When TiTa$_{4}$NbC$_{6}$ (Pmm2, orthorhombic) is calculated with r2SCAN, the lattice constant a is 3.143 Å, the lattice constant b is 4.450 Å and the lattice constant c is 9.424 Å. We ran r2SCAN on K$_{5}$PtAuO$_{2}$ (P4/mmm, tetragonal) and found that its lattice constant a is 5.278 Å and its lattice constant c is 9.121 Å. We ran r2SCAN on a Co dopant on a Ni site in HfNiSi$_{2}$ (P4/nmm, tetragonal) (1 out of 8) and found that its lattice constant a is 3.670 Å, its lattice constant c is 8.770 Å, its mean distance from the doped site to its 12 nearest neighbours is 2.604 Å and its change in volume per atom is -0.024 %. When MgZnS2 (Pna21) is calculated with HSE06, the lattice constant a is 6.797 Å, the lattice constant b is 7.875 Å and the lattice constant c is 6.376 Å. When a Sb dopant on a Pb site in CaPb$_{4}$S$_{5}$ (I4/m, tetragonal) (1 out of 12) is calculated with r2SCAN, the lattice constant a is 9.366 Å, the lattice constant c is 5.918 Å, the mean distance from the doped site to its 6 nearest neighbours is 2.860 Å and the change in volume per atom is -0.366 %. When a Bi dopant on a Te site in UAsTe (P4/nmm, tetragonal) (1 out of 8) is calculated with PBEsol, the lattice constant a is 4.083 Å, the lattice constant c is 8.616 Å, the mean distance from the doped site to its 5 nearest neighbours is 3.144 Å and the change in volume per atom is 0.129 %. When Br substituting for Cl in Fr2AgInCl6 (Fm-3m) (1 in 24) is calculated with r2SCAN, the lattice constant a is 10.60 Å, the mean distance from the doped site to its 2 nearest neighbours is 2.724 Å and the change in volume per atom is 0.708 %. When calcium carbonate-IIIb is calculated with PBEsol, the lattice constant a is 6.287 Å, the lattice constant b is 6.359 Å, the lattice constant c is 6.536 Å, the density is 2.774 g/cm³, the mean distance to the nearest neighbour is 1.487 Å and the shortest distance between two atoms is 1.276 Å. In the lab, CaCO3 (trigonal (marble), R-3c) shows a density of 2.71 g/cm³. When an Al dopant on a Pb site (site 2 of 4) in Pb$_{4}$SnSe$_{4}$Te (Cm, monoclinic) (1 out of 12) is calculated with r2SCAN, the lattice constant a is 7.584 Å, the lattice constant b is 4.360 Å, the lattice constant c is 17.95 Å, the mean distance from the doped site to its 6 nearest neighbours is 2.674 Å and the change in volume per atom is -2.159 %. When a Ti dopant on a vanadium site (5-fold site) in V$_{4}$N$_{3}$ (I4/mmm, tetragonal) (1 out of 20) is calculated with r2SCAN, the lattice constant a is 4.072 Å, the lattice constant c is 7.977 Å, the mean distance from the doped site to its 5 nearest neighbours is 2.036 Å and the change in volume per atom is 0.716 %. We ran PBEsol on Pd substituting for Ni (next to 8 Ni and 4 Pt) in PtNi2 (C2/m) (1 in 24) and found that its lattice constant a is 8.078 Å, its lattice constant b is 3.685 Å, its lattice constant c is 5.150 Å, its mean distance from the doped site to its 12 nearest neighbours is 2.608 Å and its change in volume per atom is 1.027 %. When a Ga dopant on a Zn site in LaAuZnAs$_{2}$ (P3m1, trigonal) (1 out of 9) is calculated with r2SCAN, the lattice constant a is 4.360 Å, the lattice constant c is 6.955 Å, the mean distance from the doped site to its 4 nearest neighbours is 2.617 Å and the change in volume per atom is 0.381 %. When a Lu dopant on a Sr site (12-fold site) in n = 2 Ruddlesden–Popper Sr$_{3}$Ti$_{2}$O$_{7}$ (1 out of 6) is calculated with r2SCAN, the lattice constant a is 3.906 Å, the lattice constant c is 20.29 Å and the change in volume per atom is -0.572 %. When W$_{2}$Rh$_{9}$Zn (P4/mmm, tetragonal) is calculated with r2SCAN, the lattice constant a is 3.829 Å and the lattice constant c is 11.44 Å. We ran r2SCAN on Ag substituting for Fe (next to 4 B, 8 Co, 1 Fe and 2 Ni) in Fe3Co4NiB4 (Cmm2) (1 in 9) and found that its lattice constant a is 4.186 Å, its lattice constant b is 7.220 Å, its lattice constant c is 7.106 Å, its mean distance from the doped site to its 15 nearest neighbours is 2.543 Å and its change in volume per atom is 1.862 %. We ran r2SCAN on an Ag dopant on a vanadium site in A15 V$_{3}$Au (1 out of 24) and found that its lattice constant a is 4.853 Å, its mean distance from the doped site to its 14 nearest neighbours is 2.857 Å and its change in volume per atom is 0.796 %. When a Hf dopant on a Ta site (site 1 of 2) in K$_{2}$NaTa$_{3}$O$_{9}$ (P$\bar{3}$m1, trigonal) (1 out of 6) is calculated with r2SCAN, the lattice constant a is 5.661 Å, the lattice constant c is 6.939 Å, the mean distance from the doped site to its 6 nearest neighbours is 2.067 Å and the change in volume per atom is 2.203 %. When F substituting for C in Ti4ZnGeC2 (P-6m2) (1 in 8) is calculated with r2SCAN, the lattice constant a is 3.068 Å, the lattice constant c is 13.23 Å, the mean distance from the doped site to its 6 nearest neighbours is 2.229 Å and the change in volume per atom is -0.115 %. When Sc substituting for Zr in a sheet of ZrTiSe2Te2 (1 in 12) is calculated with PBEsol, the lattice constant a is 3.657 Å, the lattice constant b is 6.369 Å, the height between the outermost atoms is 3.654 Å, the mean distance from the doped site to its 6 nearest neighbours is 2.722 Å and the change in area per atom is 0.137 %. When Sc$_{2}$Pd$_{2}$Sn (R$\bar{3}$m, rhombohedral) is calculated with r2SCAN, the lattice constant a is 4.619 Å, the lattice constant c is 14.87 Å, the density is 7.643 g/cm³, the mean distance to the nearest neighbour is 2.769 Å and the shortest distance between two atoms is 2.740 Å. We ran r2SCAN+D3(BJ) on InGa$_{3}$Se$_{4}$ (Pmm2, orthorhombic) and found that its lattice constant a is 3.818 Å, its lattice constant b is 16.35 Å and its lattice constant c is 6.635 Å. We ran r2SCAN on a Mn dopant on a Fe site in Zr$_{2}$FePtSb$_{2}$ (I$\bar{4}$2d, tetragonal) (1 out of 4) (remark: doubtful) and found that its lattice constant a is 6.278 Å, its lattice constant c is 12.42 Å, its mean distance from the doped site to its 8 nearest neighbours is 2.673 Å and its change in volume per atom is 1.040 %. When InGaN$_{2}$ (Pmc2$_{1}$, orthorhombic) is calculated with HSE06, the lattice constant a is 3.343 Å, the lattice constant b is 11.65 Å, the lattice constant c is 5.457 Å, the density is 6.642 g/cm³, the mean distance to the nearest neighbour is 1.993 Å and the shortest distance between two atoms is 1.938 Å. We ran r2SCAN on WGa$_{2}$SbO$_{8}$ (Cmmm, orthorhombic) (remark: doubtful: two programs disagree under PBEsol) and found that its lattice constant a is 6.424 Å, its lattice constant b is 6.550 Å and its lattice constant c is 6.180 Å. We ran r2SCAN on a Pt dopant on a Pd site (next to 8 Pd and 4 Ta) in TaPd$_{6}$Bi (P4/mmm, tetragonal) (1 out of 24) and found that its lattice constant a is 3.999 Å, its lattice constant c is 8.175 Å, its mean distance from the doped site to its 12 nearest neighbours is 2.767 Å and its change in volume per atom is 0.091 %. We ran r2SCAN on Cu3In (P63/mmc) and found that its lattice constant a is 5.445 Å and its lattice constant c is 4.319 Å. When Fe3Ir13 (Amm2) is calculated with r2SCAN, the lattice constant a is 7.623 Å, the lattice constant b is 7.597 Å and the lattice constant c is 7.695 Å. We ran r2SCAN on a Zr dopant on a Pt site in L12 CrPt$_{3}$ (1 out of 24) and found that its lattice constant a is 3.916 Å, its mean distance from the doped site to its 12 nearest neighbours is 2.788 Å and its change in volume per atom is 1.714 %. When Ba$_{2}$HfO$_{4}$ (I4/mmm, tetragonal) is calculated with PBEsol, the lattice constant a is 4.150 Å, the lattice constant c is 13.40 Å, the density is 7.441 g/cm³, the mean distance to the nearest neighbour is 2.239 Å and the shortest distance between two atoms is 2.075 Å. When an In dopant on a Ga site (site 2 of 4) in Ga$_{4}$Al$_{2}$AsSb$_{5}$ (P1, triclinic) (1 out of 12) is calculated with r2SCAN, the lattice constant a is 4.312 Å, the lattice constant b is 8.614 Å, the lattice constant c is 9.631 Å, the mean distance from the doped site to its 4 nearest neighbours is 2.748 Å and the change in volume per atom is 1.104 %. When AgTeI (C2/m, monoclinic) is calculated with PBEsol, the lattice constant a is 12.87 Å, the lattice constant b is 4.198 Å, the lattice constant c is 8.073 Å, the density is 6.532 g/cm³, the mean distance to the nearest neighbour is 2.715 Å and the β of the conventional cell is 122.3 °. When Zr$_{2}$GaB (R$\bar{3}$m, rhombohedral) is calculated with r2SCAN, the lattice constant a is 3.471 Å, the lattice constant c is 20.37 Å, the density is 6.164 g/cm³, the mean distance to the nearest neighbour is 2.524 Å and the mean distance from B to its 6 nearest neighbours is 2.406 Å.